cubic calcium zinc oxide (CaZn<sub>7</sub>O<sub>12</sub>) (Im-3, no. 204), keeping the CaMn<sub>7</sub>O<sub>12</sub> lattice
functional: HLE17
DOS near E<sub>F</sub> (about ±0.4 eV): 0.938 states/eV per atom

HfTi4Se5Te5 (P3m1)
functional: rev-vdW-DF2
formation energy per atom: -0.9 eV/atom

monoclinic Pb<sub>2</sub>SnSr<sub>3</sub>Ba<sub>3</sub>Ge<sub>3</sub> (C2, no. 5)
functional: HSE12s+SOC
calculated energy gap: 0.0 eV

rhombohedral Pt-Zn-Sn compound Pt<sub>2</sub>ZnSn<sub>4</sub> (R-3m, no. 166), keeping the Pt<sub>2</sub>AuSn<sub>4</sub> lattice
functional: PBEsol
DOS near E<sub>F</sub> (about ±0.2 eV): 0.342 states/eV per atom

rhombohedral aluminum molybdenum carbide (Al<sub>3</sub>MoC<sub>4</sub>) (R-3m, no. 166)
functional: HSE03
DOS near E<sub>F</sub> (about ±0.2 eV): 0.339 states/eV per atom

MoAl5 (P6322)
functional: OFR2
DOS near E<sub>F</sub> (about ±0.4 eV): 0.198 states/eV per atom

rhombohedral ZnGeN<sub>2</sub> (R3m, no. 160)
functional: r²SCAN
length of lattice vector a: 3.184 Å
unit cell dimension c: 15.82 Å
mass density: 5.953 g/cm3
mean nearest-neighbour distance: 1.872 Å

tetragonal CdCu<sub>2</sub>GeSe<sub>4</sub>
functional: SOGGA
formation energy per atom: -0.3 eV/atom

trigonal Al<sub>4</sub>In<sub>2</sub>N<sub>3</sub>P<sub>3</sub> (P3m1, no. 156)
functional: HSE06
remark: doubtful: it includes the strain energy of another functional's geometry
formation energy per atom: -0.5 eV/atom

monoclinic Ga<sub>2</sub>Se<sub>3</sub>, +2% [001] uniaxial strain
functional: HSEsol
calculated minimum direct energy gap: 1.980 eV
experiment: unstrained Ga2Se3 (β, Cc): band gap 1.98 eV (300 K, electrical)

CdY2GaO (P4/mmm)
functional: LDA
DOS near E<sub>F</sub> (about ±0.2 eV): 0.433 states/eV per atom

tetragonal ZnAuAgSiSe<sub>4</sub> (I-4, no. 82)
functional: r²SCAN
remark: doubtful
hole effective mass (harmonic mean over directions): 0.189 m_0